Calculated properties

According to B3LYP-D4/C-PCM with 12 explicit outer waters, aqueous [Mn(C2H2N3)(H2O)5]⁺ (octahedral, sextet, ligand bound by 1 ring N; ligand, in any protonation state: 1,2,4-triazole) has a mean bond length from Mn to the ligand's ring N of 2.188 Å, a mean bond length from Mn to water of 2.253 Å, a number of hydrogen bonds donated to the outer waters of 9 and a number of hydrogen bonds accepted from the outer waters of 5. According to PBEsol ΔSCF on r2SCAN+rVV10 geometries, a surface Al atom (bonded to 3 O, and to O of the adsorbate; 0.2 Å above the adsorbate-free surface's top heavy atom) beside intact adsorbed acetylacetone (enol) on bare α-Al2O3(0001) (coverage 0.73 per nm²) (remark: at best metastable, as a reacted form is lower) has a core-level Al 2p3/2 binding-energy shift (relative to the substrate's own line) of 0.50 eV. According to LAK on r2SCAN geometries, an O atom (bonded to 2 In, 1 Ga and 1 Zn at 1.88 to 2.26 Å) in a-InGaZnO₄ obtained at a quenching rate of 3 K ps⁻¹ (quenched sample no. 7, free of defects) (remark: such values missed their lab check; a learned potential made the glass) has a quadrupole coupling C_Q of ¹⁷O of -2.33 MHz. At the LAK on r2SCAN geometries level, an O atom (bonded to 1 In and 3 Zn; 2.81 Å from the defect) at an O vacancy holding one H (charge +1; as H on metal; the missing O was bonded to 2 In and 2 Zn; nearest metals Zn at 2.0 Å, Zn at 2.1 Å, In at 2.1 Å, In at 2.4 Å and Zn at 3.4 Å) in indium zinc oxide (amorphous, 1 In per 2 Zn) (remark: such values missed their lab check; a learned potential made the glass) shows a quadrupole coupling C_Q of ¹⁷O of -2.33 MHz. According to RPBE, host Hf-O bond close to the interface of an amorphous HfO₂ film on amorphous InGaZnO₄ (2.3 Å into the amorphous HfO2 from interface 1, total charge 0, reaction: Hf-O + H2 → Hf-H + H-O) (remark: one path at one site in one model; not checked against measurements) has a forward barrier of 0.36 eV, a reverse barrier of 0.29 eV and a reaction energy (final less initial state) of 0.06 eV. According to GGA-PBEsol, cubic AlRu in Pm3̄m, no. 221 (uniaxial tension along [111] superimposed on a constant hydrostatic tensile stress of 2 GPa, other stress components relaxed, stress and strain relative to the hydrostatic state) (remark: past the first instability in r2SCAN) has a true tensile stress (at 30% tensile strain) of 22.7 GPa. At the LC-ωPBE-D3(BJ)/SMD//B3LYP-D4 level, aqueous Ge–H oxidation of GeF₃-H with HO₂⁻ as the oxidizing agent (stepwise oxidation mechanism, 3 additional explicit waters, etchant concentration 1 mol/L) (remark: this method missed its lab check; ωB97M-V's barriers for Ge and SiGe are far above those from measured etch rates) shows a Gibbs energy barrier at 25 °C (largest rise from the reactants or any minimum reached first, even off the path) of 133.9 kJ/mol and a log10 of the Eyring rate per bond in s⁻¹ (25 °C, 1 mol/L of etchant) of -10.7. At the optB88-vdW//rev-vdW-DF2 level, the SiBr₃Cl adsorbate on the Si termination of TiSi(210) (axis convention b < c < a) (remark: the same calculation in rev-vdW-DF2 missed its lab check) shows an adsorption energy (negative if bound) of -0.86 eV and a formation energy (against HCl(g), SiH4(g), HBr(g) and H2(g)) of -3.98 eV. At the LAK with a full core hole on r2SCAN geometries level, an O atom (neighbours Zn at 1.93 Å (which has 4 O), Zn at 1.99 Å (4 O), In at 2.10 Å (6 O), In at 2.24 Å (6 O)) in indium zinc oxide (amorphous, 1 In per 1 Zn) (pristine structure from quench run 4, 1 eV line broadening, absolute energy scale set by the measured peak of ZnO) (remark: such values missed their lab check; a learned potential made the glass) shows an onset of the O K-edge absorption (where the cross-section reaches 0.25 Mb) of 531.81 eV, a centroid of the O K-edge absorption (over 528 to 548 eV) of 538.65 eV, a peak energy of the O K-edge absorption (1st of 2 peaks) of 534.4 eV and a peak energy of the O K-edge absorption (2nd of 2 peaks) of 539.1 eV. At the DD-r2SCAN level, a fluorine–fluorine defect pair (F_O–Fᵢ) in alpha-quartz SiO₂ (most favourable atomic arrangement for each defect charge) (remark: the pair may not be bound; not checked against measurements) shows a relaxation volume (charge -2, Fermi level at the valence band top) of 21.7 Å³, a relaxation volume (charge -2, Fermi level at the conduction band bottom) of -19.6 Å³, a slope of the formation energy with tensile biaxial strain in the (001) plane (charge -2, Fermi level at the valence band top) of -97 meV/%, a slope of the formation energy with tensile strain under uniaxial stress along [100] (charge -2, Fermi level at the valence band top, minimum over orientations) of -43 meV/% and a slope of the formation energy with tensile strain under uniaxial stress along [100] (charge -2, Fermi level at the valence band top, maximum over orientations) of -37 meV/%. According to r2SCAN meta-GGA, a substitutional zirconium impurity at the carbon site (ZrC) in 4H-SiC in P6₃mc, no. 186 (4H, C k site, +2 charge state, off-center Zr) has a distance from Zr to Si (the nearest Si among the neighbors of Zr and of its starting site) of 2.34 Å, a stretching force constant between Zr and Si (the nearest Si among the neighbors of Zr and of its starting site) of 17.5 eV/Å², a distance from Zr to C (the nearest C among the neighbors of Zr and of its starting site) of 2.36 Å, a stretching force constant between Zr and C (the nearest C among the neighbors of Zr and of its starting site) of 6.9 eV/Å², a distance from Zr to Si (the 2nd nearest Si among the neighbors of Zr and of its starting site) of 2.37 Å and a stretching force constant between Zr and Si (the 2nd nearest Si among the neighbors of Zr and of its starting site) of 13.0 eV/Å². According to transition-state theory on r2SCAN+rVV10 with rev-vdW-DF2's prefactor, a single Al atom adsorbed on the bare Ta-terminated θ-TaN(0001) surface (remark: this method missed its lab check on barriers; the slab's magnetism may be an artefact) has a rate per path of hopping in the easiest direction (25 °C) of 6e+08 s⁻¹, a rate per path of hopping in the easiest direction (100 °C) of 3.5e+09 s⁻¹, a rate per path of hopping in the easiest direction (250 °C) of 2.5e+10 s⁻¹ and a rate per path of hopping in the easiest direction (400 °C) of 7.7e+10 s⁻¹. According to ωB97M-V//ωB97X-D3(BJ), dissociative electron attachment to gas-phase POF₃ yielding F⁻ and POF₂ (remark: not checked against measurements) has a thermochemical threshold energy at 0 K of 2.72 eV. According to RPBE//rev-vdW-DF2, the NH₂ adsorbate layer on the Si termination of hexagonal MoSi₂(101̄1) (supercell area of 1.07 nm²) (remark: not checked against measurements; the surface itself rearranges; lies above a mixture of thinner and denser layers in rev-vdW-DF2) has a mean formation energy per adsorbate (5.6 per nm², against NH3(g) and H2(g)) of -0.35 eV. At the LC-ωPBE-D3(BJ)/SMD//B3LYP-D4 level, OH⁻-mediated In–N bond breaking in aqueous [In(OH)₃–NH₂]⁻ (cluster model for InN under alkaline conditions) (3 additional explicit water molecules, 1 M etchant, hydrolysis) (remark: this method missed its lab check; continuum solvation is poor at so high a charge; includes the metal's uptake of water; the metal may hold too few waters) shows a Gibbs energy of the reactant complex relative to the separated reactants (25 °C) of -24.0 kJ/mol, a Gibbs energy of the transition state relative to the separated reactants (In-N breaks, 25 °C) of -1.5 kJ/mol and a Gibbs energy of the product complex relative to the separated reactants (25 °C) of -16.6 kJ/mol. At the PBEsol ΔSCF on r2SCAN geometries level, a Hf atom (bonded to 6 O at 2.02 to 2.22 Å and 1 N at 2.59 Å; bonded to the added O; 2.6 Å into the monoclinic HfO2(010) from the electrode's outer plane) at interstitial O (2.1 Å into the monoclinic HfO2(010) from the electrode's outer plane) in a stack of monoclinic HfO2(010) between TiN(001) electrodes (remark: atoms' shifts narrowly missed their lab check; one small model of the interface; the stack has a lower, rebuilt form; includes a wider rearrangement of the stack; atoms move off their sites; without the defect, a final state screened by an electron from the metal, up to 1 eV under the poorly screened one; a final state screened by an electron from the metal, up to 1 eV under the poorly screened one; the frozen core made Hf's shifts 21% too large in test molecules) shows a core-level Hf 4f binding-energy shift (relative to the same atom without the defect) of 0.12 eV, an initial-state part of the Hf 4f shift (relative to the same atom without the defect) of -0.02 eV and a final-state (screening) part of the Hf 4f shift (relative to the same atom without the defect) of 0.14 eV. At the r2SCAN with HSE06 band edges level, interstitial Pt in ZrO2 in P42/nmc (remark: a lower state may be missing; an unsure finite-size correction; such peaks were too low in GaN) shows an emission peak if radiative (electron capture at charge +4) of 1.31 eV. According to transition-state theory on PBE0-D3(BJ), the gas-phase reaction Si(OtBu)4 + HF → SiF(OtBu)3 + tBuOH (remark: not checked against measurements; the barrier from the reactants' complex may be much higher) has a log10 of the rate per molecule in s⁻¹ under 100 Pa of the co-reactant (200 °C) of -6.2, a log10 of the rate per molecule in s⁻¹ under 100 Pa of the co-reactant (300 °C) of -4.6 and a log10 of the rate per molecule in s⁻¹ under 100 Pa of the co-reactant (400 °C) of -3.5. According to RPBE//r2SCAN+rVV10, the reaction N-H* + SiMe3(NEt2) → N-SiMe3* + HNEt2 (first ligand exchange) on β-phase Si₃N₄(0001) with surface group densities of 6.0 nm⁻² (NH₂) and 6.0 nm⁻² (NH) (1.50 nm² supercell) (remark: not checked against measurements; includes a rearrangement after desorption; the by-product is still bonded) has a desorption energy of the gaseous product of -2.86 eV. According to CCSD(T)//PBE0-D3(BJ), the gas-phase reaction WOCl4(PH3) → WOCl4 + PH3 has a bond dissociation enthalpy at 298 K of 43.4 kJ/mol. According to HSE06//r2SCAN+rVV10, the reaction O(surface) + 1/2 S2(g) → S(surface) + 1/2 O2(g) on initially clean a-HfO₂ with substitutional S_O at an areal density of 2.5 nm⁻² (1.20 nm² supercell) (remark: not checked against measurements; a rebuilt layer, which a real surface needn't reach; one patch of a glass that a learned potential made) has a mean reaction energy (from zero up to this coverage) of 1.45 eV. According to DD-RSH-CAM, carbon in an interstitial position (Cᵢ) in cadmoselite (CdSe) (remark: a lower state may be missing; spin-orbit coupling matters here, and is left out; this method missed its lab check) has a transition level above valence band (+3/+1) of 0.72 eV, a transition level below conduction band (+3/+1) of 1.39 eV, a transition level above valence band (+1/0) of 1.30 eV and a transition level below conduction band (+1/0) of 0.80 eV. At the LAK on r2SCAN geometries level, an In atom (bonded to 6 O; 3.57 Å from the defect) at an O vacancy holding one H (charge +1; as H on metal; the missing O was bonded to 3 In and 1 Zn; nearest metals In at 2.1 Å, In at 2.3 Å, Zn at 2.4 Å, In at 2.7 Å and Zn at 3.1 Å) in amorphous mixed oxide of indium, gallium and zinc in the atomic proportions 4:2:3 (remark: such values missed their lab check, which had only other elements; a learned potential made the glass) shows a quadrupole coupling C_Q of ¹¹⁵In of 224 MHz. According to r2SCAN meta-GGA, a substitutional aluminum impurity at the vanadium site (Al_V) in hexagonal VSi₂ in P6₂22, no. 180 (remark: not checked against measurements) has a formation energy relative to that of Al's most stable site (extreme V-rich limit, where a native defect costs no energy) of 3.73 eV, a formation energy relative to that of Al's most stable site (extreme Si-rich limit, where a native defect costs no energy) of 0.00 eV and a formation energy relative to that of Al's most stable site (chemical potentials midway between their two extremes) of 1.10 eV.